DFT results

Task: estimate the r²SCAN+rVV10 result for layered hexagonal (held flat) AlN with Be on 16.7% of the cation sites and Si on 16.7% of the cation sites (stress-free, one quasi-random Al32Be8Si8N48 cell).
Answer: mean Bader charge of Al 2.53 e, mean Bader charge of Be 1.75 e, mean Bader charge of Si 3.17 e and mean Bader charge of N -2.51 e

Q: What does harmonic transition-state theory on rev-vdW-DF2 give for the reaction SiH3CH3* → CH3* + SiH3* on Co/Si-terminated CoSi(100) precovered with 1.3 iPr-amd per nm² (1.56 nm² cell, iPr-amd: N,N'-diisopropylacetamidinate) (remark: this method missed its lab check on clean surfaces' barriers; it may split as it lands; the barrier may be too high, as the path starts above the reactants' lowest state)?
A: The log10 of the forward rate constant in s⁻¹ (200 °C) is 1.9, the log10 of the forward rate constant in s⁻¹ (300 °C) is 3.7 and the log10 of the forward rate constant in s⁻¹ (400 °C) is 4.9.

Task: estimate the BEEF-vdW on rev-vdW-DF2 geometries result for an ordered monolayer of the phosphonic acid C6H7O3P (R-PO(OH)2 → RPO3H* + ½ H2, R = phenyl) on clean Re(0001) (remark: this kind of calculation missed its lab check).
Answer: packing density with the lowest energy per molecule (out of 3.81, 4.36 and 5.08) 3.81 molecules/nm²

Task: estimate the HISS result for vacant O site near the junction of HfSiO₄ with the (001) surface of Si (interface no. 2, lower (001) face of Si/amorphous HfSiO₄, 2.9 Å from the interface into the HfSiO₄, site coordinated by 3 Hf) (remark: one site in one model; includes a wider rearrangement of the stack; the carrier is trapped on other atoms nearby; not converged with the cell's size; a lower structure may be missing; the same calculation in HSE06 missed its lab check).
Answer: effective correlation energy U (charge +1) -1.28 eV

Q: What does HSE06 give for W_Al in ordered Ga₀.₇₅Al₀.₂₅P (P4̄3m, #215) (atomically ordered alloy)?
A: The highest stable charge is 1 e and the lowest stable charge is -1 e.

Q: What does rev-vdW-DF2//r²SCAN+rVV10 give for SiMe3(NHSiMe3) adsorbed on fluorinated rutile TiO2(110), with 5.2 terminal F and 5.2 bridging F per nm² (coverage 0.87 per nm², reacted: Si2C6H19NF (with F from the surface, unbound), 1 Si-C bond opened and 1 C-N bond formed) (remark: not checked against measurements; electrons probably enter the slab's conduction band, so it's sensitive to the cell and method; depends on the slab's thickness; the surface is metastable, as it has a lower form; other products may be lower)?
A: The reactive adsorption energy from the gas (negative if exothermic) is -2.28 eV.

Q: What does LAK on r²SCAN geometries give for a Ga atom (with a share of the trapped electrons; neighbours O at 1.86, 1.99 and 2.04 Å; nearest metal Zn at 2.56 Å; 3.43 Å from the defect) at interstitial H (charge -1; as a hydroxyl; nearest metals Ga at 2.4 Å, Ga at 2.4 Å, Ga at 2.7 Å, Zn at 2.8 Å and Ga at 3.1 Å) in amorphous Ga-Zn-O with Ga:Zn = 2:1 (remark: such values missed their lab check; a learned potential made the glass; metals trap two of the electrons; includes a lasting rearrangement of the glass)?
A: The quadrupole coupling C_Q of ⁷¹Ga is -32.3 MHz and the field-gradient asymmetry η is 0.56.

Q: What does HSE06 (partly with r²SCAN force constants) + T-matrix and Boltzmann transport give for Sb_Zn in IGZO (ZnInGaO₄) (R3m, #160) (modeled as ordered, q = +3 defects at 1E20/cm³, no phonon scattering by electrons or holes) (remark: the same calculation in r2SCAN missed its lab check on dopants that give free carriers; the real, disordered material conducts heat much less well)?
A: The mean phonon-defect scattering rate from the mass change alone (1.5 THz) is 0.52 ns⁻¹.

Q: What does r2SCAN give for a Ga atom (bonded to 4 O; 2.97 Å from the defect) at interstitial H (charge -1; as a hydroxyl; nearest metals Ga at 2.4 Å, In at 2.5 Å, Ga at 2.7 Å, Zn at 2.7 Å and In at 2.7 Å) in amorphous In-Ga-Zn oxide (In:Ga:Zn = 2:1:1) (remark: not checked against measurements; a learned potential made the glass; metals trap two of the electrons, and in HSE06 such forms are almost never as stable as charge +1; includes a lasting rearrangement of the glass; without the cell's charged background, about 0.2 eV higher per unit of positive charge; with the core hole its sign may differ)?
A: The initial-state Ga 1s binding-energy shift (relative to its element's mean in the defect-free film) is 0.05 eV and the initial-state Ga 1s binding-energy shift (relative to the same atom without the defect) is -0.07 eV.

Q: What does optB88-vdW//rev-vdW-DF2 give for the dissociation of adsorbed CHCHCHCHC into adsorbed CHCHC and C₂H₂ on Si-terminated ZrSi₂(021) (lattice parameters c < a < b) (remark: not checked against measurements)?
A: The reaction energy (each species adsorbed separately) is -0.51 eV.

Q: What does ωB97M-V//ωB97X-D3(BJ) give for the protonolysis reaction SiCl₄(g) + CH₃SH(g) → SiCl₃SCH₃(g) + HCl(g)?
A: The Eckart tunneling factor at the highest transition state (100 °C) is 1.3, the Eckart tunneling factor at the highest transition state (200 °C) is 1.2, the Eckart tunneling factor at the highest transition state (300 °C) is 1.1 and the Eckart tunneling factor at the highest transition state (400 °C) is 1.1.

Q: What does optB86b-vdW on r²SCAN geometries give for a vanadium interstitial defect in trinickel silicide (Ni₃Si) (Pm3̄m, #221) (remark: not checked against measurements; it pushes an atom of Ni off its site)?
A: The solution energy (against bulk V) is 3.67 eV.

Task: estimate the ωB97M-V/SMD//B3LYP-D4 with no outer waters result for [B(H₃SiO₄)₂(OH)] in water (trigonal planar, singlet, ligand bound by 2 O, protonated at O ×6; ligand, in any protonation state: silicate).
Answer: Wiberg bond order from B to the ligand's O 0.95 and Wiberg bond order from B to hydroxide 1.03

Task: estimate the LAK with a full core hole on r²SCAN geometries result for an O atom (neighbours Zn at 2.01 Å (which has 4 O), In at 2.11 Å (5 O), In at 2.20 Å (5 O), In at 2.32 Å (4 O); 3.29 Å from the defect) at an O vacancy (charge 0; the missing O was bonded to 3 In; nearest metals In at 1.4 Å, In at 2.1 Å, In at 2.4 Å, In at 3.3 Å and In at 3.3 Å) in amorphous In-Zn oxide (In:Zn = 2:1) (1 eV broadening, energy scale calibrated to ZnO's measured peak) (remark: not checked against measurements; a learned potential made the glass).
Answer: peak cross-section of the O K-edge absorption (1st of 2 peaks) 0.85 Mb and peak cross-section of the O K-edge absorption (2nd of 2 peaks) 1.03 Mb

Q: What does transition-state theory on HSE06-D3(BJ)//r²SCAN+rVV10 give for the reaction O-H* + Sn(tBu)(NMe2)3 → O-Sn(tBu)(NMe2)2* + HNMe2 (first ligand exchange) on hydroxylated α-Al₂O₃(0001), with 15.3 bridging OH per nm² (1.37 nm² supercell) (remark: r2SCAN+rVV10 missed its lab check on barriers; a lower path may exist)?
A: The log10 of the rate constant of crossing the barrier in s⁻¹ (from the adsorbed state, 100 °C) is -0.1, the log10 of the rate constant of crossing the barrier in s⁻¹ (from the adsorbed state, 200 °C) is 2.5, the log10 of the rate constant of crossing the barrier in s⁻¹ (from the adsorbed state, 300 °C) is 4.2 and the log10 of the rate constant of crossing the barrier in s⁻¹ (from the adsorbed state, 400 °C) is 5.4.

Task: estimate the DD-PBE0 on HSE06 geometries result for La on Zr's site next to interstitial H in HfZrO4 (Pc) (polar orthorhombic phase, Hf and Zr in alternate (001) planes, charge -1, spin 1/2, about C1 symmetry, nucleus: La with 8 O at 2.21 to 2.93 Å and 1 H at 2.94 Å, part of the defect, 4.03 Å from the atom with the most spin) (remark: this charge is never the stable one).
Answer: net spin on the atom (in its Voronoi cell) 0.002 electrons

Task: estimate the optB88-vdW//rev-vdW-DF2 result for Al(N(CH₃)₂)3* decomposition to Al(N(CH₃)₂)2* and N(CH₃)₂* on the Al/Ru-terminated (110) surface of RuAl (remark: the same calculation in rev-vdW-DF2 missed its lab check).
Answer: activation barrier from the adsorbed reactant 0.57 eV and energy of the transition state relative to the gas-phase reactant -2.36 eV

Task: estimate the rev-vdW-DF2 result for the band of the Si-O stretch of OH bonded to Si (one mode per cell) at the reacting site after the step O-Hf(C5H5)(NMe2)(OH)* + H2O → O-Hf(C5H5)(OH)2* + HNMe2 (earlier: HfCp(NMe2)3 binds at O-H and loses NMe2 as HNMe2, then H2O replaces the grafted group's NMe2 with OH, releasing HNMe2) on α-cristobalite SiO2(101) with 4.9 single silanols per nm² (1.6 nm² cell) (remark: such values missed their lab check in r2SCAN+rVV10; the product may have lower forms).
Answer: harmonic wavenumber 916 cm-1

Task: estimate the DD-RSH-CAM + a hydrogenic model with r²SCAN's band mass result for I_As in ordered In₀.₇₅Al₀.₂₅As (P4̄3m, #215) (atomically ordered alloy) (remark: spin-orbit coupling matters here, and is left out).
Answer: transition level above valence band (+2/+1) 1.13 eV, transition level below conduction band (+2/+1) 0.02 eV, transition level above valence band (+1/0) 1.15 eV and transition level below conduction band (+1/0) 0.00 eV

Q: What does r²SCAN on r²SCAN+rVV10 geometries give for a C atom (bonded to 2 F and 2 C; C-F 1.31 to 1.42 Å, C-C 1.57 Å) of intact adsorbed octafluorocyclobutane on bare β-Si3N4(0001) (coverage 0.67 per nm²) (remark: the surface is metastable, as it has a lower form; at best metastable, as a reacted form is lower; less sure, as electrons probably drifted into a level that the hole pulls down)?
A: The Bader charge of C (with the core hole, counting its charge) is 0.30 e and the adsorbate's gain of Bader electrons with the core hole (which overstates the charge transfer) is 0.39.

Task: estimate the RPBE on rescaled r²SCAN geometries result for a free-standing 1.28 nm diameter [001] nanowire of TiSi2 (Fddd) (with a the shortest axis and c the longest, 78 atoms per repeat, as Ti26Si52, 300 K, current along the wire) (remark: not checked against measurements; partly reconstructed from the ideal cut; functionals differ widely on its moments).
Answer: ballistic conductance 1.46 G₀, ballistic conductance per cross-sectional area 0.0869 ×10¹⁵ S/m², ratio to the bulk's ballistic conductance per area 0.165, ratio to the bulk's conductivity (at the same constant relaxation time) 0.0242 and share of the ballistic conductance in the better-conducting spin channel 51 %

Task: estimate the r2SCAN result for InAlP₂ (P-4m2) with 3.12% of the P sites occupied by Se (6.8×10²⁰ cm⁻³) (ordered alloy, periodically repeated neutral dopants, lattice constants fixed at the undoped r2SCAN values, no SOC) (remark: the same calculation in HSE06 missed its lab check).
Answer: optical effective mass along c (undoped host with as many electrons in rigid bands) 0.335 m_e and optical effective mass perpendicular to c (undoped host with as many electrons in rigid bands) 0.499 m_e

Q: What does PBEsol give for N diffusion along the Σ5(210)[001] symmetric tilt GB in bcc W (remark: the same calculation in r2SCAN missed its lab check)?
A: The energy of the substitutional N above the most stable state of N there is 0.97 eV and the energy of the interstitial N above the most stable state of N there is 0.00 eV.

Q: What does r²SCAN with HSE06 band edges give for Ir_Te in α-tellurium(IV) oxide (P4₁2₁2, #92) (optimal growth conditions for doping, Ir at -0.66 eV and Te at -0.97 eV on a chemical-potential scale where the pure elements are 0) (remark: not checked against measurements)?
A: The formation energy with Fermi level at valence band top (charge +2) is 0.55 eV, the formation energy with Fermi level at valence band top (charge +1) is 1.55 eV, the formation energy with Fermi level at valence band top (charge 0) is 2.95 eV, the formation energy with Fermi level at valence band top (charge -1) is 4.83 eV, the formation energy with Fermi level at valence band top (charge -2) is 7.60 eV and the formation energy with Fermi level at valence band top (charge -3) is 10.33 eV.

Task: estimate the HSE06 on r²SCAN geometries result for an O atom (bonded to 3 In at 2.03 to 2.16 Å) in amorphous In-Zn-O with In:Zn = 5:1 (defect-free quenched configuration #7) (remark: such values missed their lab check; a learned potential made the glass).
Answer: quadrupole coupling C_Q of ¹⁷O 5.50 MHz

Task: estimate the RPBE//r²SCAN+rVV10 result for the reaction Zr* + F* + Hacnac(g) → Zr(acnac)* + HF(g) (acnac = 4-iminopent-2-en-2-olate) at a top Zr atom (originally bonded to 6 F) on β-ZrF4(100) (1.54 nm² cell) (remark: not checked against measurements).
Answer: reaction energy of the ligand's uptake 0.18 eV

Q: What does rev-vdW-DF2//r²SCAN+rVV10 give for the reaction O-H* + WF6 → O-WF5* + HF (first ligand exchange) on AlN(101̄0) surface terminated by one OH per top-layer Al and one H per top-layer N (0.93 nm² surface cell) (remark: r2SCAN+rVV10 missed its lab check on barriers; other bonds change too)?
A: The activation barrier (from the adsorbed state) is 0.30 eV and the overall barrier (largest rise from any state to a later one, desorption included) is 0.66 eV.

Task: estimate the RPBE//rev-vdW-DF2 result for the H-transfer step from adsorbed CH₂C(O)CHC(O)O to the Rh(100) surface, CH₂C(O)CHC(O)O* → CHC(O)CHC(O)O* + H*.
Answer: activation barrier from the adsorbed reactant 0.80 eV

Q: What does r²SCAN on r²SCAN+rVV10 geometries give for a surface O atom (bonded to H and 2 Hf, and to Hf of the adsorbate; level with the adsorbate-free surface's top heavy atom) beside intact adsorbed Hf(NMe2)4 on hydroxylated monoclinic HfO₂ (001) facet with 7.6 μ-OH groups per nm² (adsorbed at a surface density of 0.95 × 10¹⁴ per cm²) (remark: at best metastable, as a reacted form is lower)?
A: The Bader charge of O (ground state) is -1.33 e and the Bader charge of O (with the core hole, counting its charge) is -1.04 e.

Q: What does transition-state theory with Eckart tunneling on r²SCAN-D4//ωB97X-D3(BJ) (ωB97X-V for some structures) give for the gas-phase ligand exchange RuCl4 + Al(C2H5)3 → Ru(C2H5)Cl3 + Al(C2H5)2Cl (remark: not checked against measurements; a ground state's spin is unsure; part of the path wasn't followed, so the barrier may be higher; overstated, as the saddle lies below the reactants)?
A: The log10 of the rate constant in cm³ molecule⁻¹ s⁻¹ (100 °C, high-pressure limit) is -10.6, the log10 of the rate constant in cm³ molecule⁻¹ s⁻¹ (200 °C, high-pressure limit) is -11.5, the log10 of the rate constant in cm³ molecule⁻¹ s⁻¹ (300 °C, high-pressure limit) is -12.1 and the log10 of the rate constant in cm³ molecule⁻¹ s⁻¹ (400 °C, high-pressure limit) is -12.5.

Task: estimate the RPBE//rev-vdW-DF2 result for the reaction Ti(CH3)(NH2)Cp2* → Ti(CH3)Cp2* + NH2* on N/Ti-terminated TiN(100) (remark: the barrier may be too low, as DFT didn't follow the whole path; the top lies below the separated reactants or products).
Answer: activation barrier from the adsorbed reactant 0.83 eV

Q: What does r²SCAN+rVV10 give for cation-deficient wurtzite ZnO with 2.08% of cation sites vacant to compensate Ge on 2.08% of cation sites (fully relaxed, single Zn₄₆GeO₄₈ SQS, single domain) (remark: not checked against measurements)?
A: The piezoelectric constant e33 is 1.31 C/m², the piezoelectric constant e31 is -0.67 C/m², the piezoelectric constant e15 is -0.52 C/m² and the piezoelectric constant e31,f of a clamped film is -1.36 C/m².